r2SCAN+SOC run on MgAu₂Bi (P4/mmm), neutral Bi vacancy defect (v_Bi), simulation box of 32 atoms finished: density of states within about 0.4 eV of the Fermi level = 0.335 states/eV per atom
MS2 run on NaAlSi (P4/nmm), neutral Al on the Si site (Al_Si), 24-atom cell, chemical potentials of the pure elements (remark: doubtful: it includes the strain energy of another functional's geometry) finished: formation energy = 0.69 eV
DFT (PBEsol) run on Hf₄SnC₂As (P6̄m2), neutral Hf vacancy defect (v_Hf) (site 1 of 2), 32-atom cell, chemical potentials of the pure elements finished: formation energy = 5.37 eV
HSE06+D3(BJ) run on antimony sulfide iodide (C2/m), neutral Sb interstitial (Sbᵢ), simulation box of 36 atoms finished: calculated widest gap near the Fermi level = 0.983 eV, calculated gap between filled and empty levels = 0.000 eV; vs expt.: undoped SbSI (phase not stated): optical gap 2.0 eV (approximate, intrinsic absorption edge)
DFT (PBEsol) run on CrCoB (Fmmm), neutral Cr vacancy defect (v_Cr), simulation box of 36 atoms finished: mean outward shift of the defect site's first shell of neighbours = -0.034 Å, largest shift of a host atom = 0.160 Å
r2SCAN meta-GGA run on TiCu₃S₄ (I4̄2m), neutral S vacancy defect (v_S), simulation box of 32 atoms finished: density of states within about 0.4 eV of the Fermi level = 0.599 states/eV per atom
GW (G0W0@r2SCAN) run on tristrontium dibismuthide (P3̄m1) finished: calculated band gap = 0.97 eV
HSE06 hybrid DFT run on ceria (cerium dioxide) (Fm3̄m), (110) face, 9.5 Å thin film finished: surface energy = 1.19 J/m²; vs expt.: CeO2 (Fm-3m): mean surface energy 0.86 J/m² (surface enthalpy, hydrated surface, averaged over facets, calorimetry on nanoparticles)
vdW-DF-cx run on Ta₅Fe (P4/mmm), (110) face, 9.0 Å thin film (remark: doubtful: it includes the strain energy of another functional's geometry) finished: surface energy = 2.99 J/m²
r2SCAN+D3(BJ)-ATM run on Cd₂HgS₂Te (I4̄m2), Au substitutional on Cd (Au_Cd), substitution level 1/10 finished: net spin moment of the cell = 0.996 μB, largest spin moment on one atom = 0.188 μB
BEEF-vdW run on BaPd₆Si₄ (P6̄m2), As substitutional on Si (As_Si) (8-fold site), substitution level 1/12 finished: density of states within about 0.4 eV of the Fermi level = 0.442 states/eV per atom
PBEsol+DMFT run on RuCo₂PtAl₄ (P4/mmm) finished: largest lasting moment of a d shell in the paramagnet = 0.226 μB, largest instantaneous moment of a d shell = 1.360 μB, mass enhancement of the quasiparticles = 1.426
DFT (PBEsol) run on TiMo₃, (010) film, ~9 Å slab cut parallel to {110} of the cubic parent structure, with Ta occupying the outermost Ti sites finished: density of states within about 0.2 eV of the Fermi level = 0.794 states/eV per atom
DFT (PBEsol) run on rock-salt gallium(III) nitride (Fm3̄m), W substitutional on Ga (W_Ga), substitution level 1/16 (remark: doubtful) finished: substitution energy = 1.94 eV
r2SCAN+SOC run on ScCuSe₂ (P3m1) (remark: doubtful: it includes the strain energy of another functional's geometry) finished: formation energy = -1.29 eV per atom
DFT-LDA run on magnesium thioaluminate (I4̄2m) finished: electron effective mass = 0.42 electron masses
HSE06 hybrid DFT run on YScAl₂N₄ (R3m), (112̄0) face, 6.2 Å thin film finished: electron affinity = 1.86 eV
rVV10 run on HfTi₂TaS₂Te₅Se (Pm) finished: formation energy = -0.83 eV per atom
r2SCAN meta-GGA run on ordered Hf₀.₅Ti₀.₅N (Pmmn), (010) face, 4.4 Å thin film finished: surface energy = 1.59 J/m²
HSE06 hybrid DFT run on Ti₄Ir₃ (P6₃/m) (remark: doubtful: it includes the strain energy of another functional's geometry) finished: formation energy = -0.85 eV per atom
r2SCAN meta-GGA run on ordered Mg₀.₅Zn₀.₅S₀.₆₂₅Te₀.₃₇₅ (P3m1), Br substitutional on Te (Br_Te) (site 3 of 3), substitution level 1/9 finished: substitution energy = 0.21 eV
HSE06 hybrid DFT run on Ta₅Nb₆Pd (Immm) (remark: doubtful: it includes the strain energy of another functional's geometry) finished: formation energy = -0.07 eV per atom
HSE06 hybrid DFT run on HfWSi (Pnma), Al substitutional on Si (Al_Si), substitution level 1/8 finished: density of states within about 0.4 eV of the Fermi level = 0.281 states/eV per atom
DFT-LDA run on Na₂TlPS₄ (I4̄2m), neutral Na vacancy defect (v_Na), simulation box of 32 atoms finished: calculated widest gap near the Fermi level = 2.535 eV, calculated gap between filled and empty levels = 0.000 eV
DFT (PBEsol) run on PuRu2Si2 (I4/mmm), Sc substituting for Pu, 1 in 5 finished: lattice constant a = 4.097 Å, lattice constant c = 9.593 Å, mean distance from the doped site to its 16 nearest neighbours = 3.141 Å, change in volume per atom = -1.066 %
WC run on ordered InP₀.₆₂₅Sb₀.₃₇₅ (Cm), neutral In vacancy defect (v_In) (site 2 of 8), simulation box of 32 atoms finished: calculated gap between filled and empty levels = 0.000 eV
TASK run on Te₂Se (R3m) finished: calculated band gap = 0.89 eV
r2SCAN meta-GGA run on Nb₂MoSi₂ (P4/mbm) finished: lattice constant a = 6.586 Å, lattice constant c = 3.533 Å, density = 7.324 g/cm³, mean distance to the nearest neighbour = 2.511 Å, mean distance from Nb to its 6 nearest neighbours = 2.631 Å
vdW-DF3-opt1 run on HfV₂Ga₄ (I4/mmm) finished: density of states within about 0.2 eV of the Fermi level = 0.376 states/eV per atom
r2SCAN+SOC run on ScZr₃Sn₂ (P4̄m2), Si substitutional on Sn (Si_Sn), substitution level 1/8 finished: density of states within about 0.4 eV of the Fermi level = 0.804 states/eV per atom
DFT (PBEsol) run on rutile stannic oxide, Lu substitutional on Sn (Lu_Sn), substitution level 1/8 (remark: doubtful: the moment doesn't fit the electron count, so bands are partly filled on this k-mesh) finished: net spin moment of the cell = 0.505 μB, largest spin moment on one atom = 0.078 μB
PET-OMat-S (machine-learned potential) run on TaW3S5Te3 (Pm), neutral Ta-on-Te antisite (site 2 of 3), 24-atom cell, from the pure elements (remark: doubtful: it includes the strain energy of another functional's geometry) finished: formation energy = 3.06 eV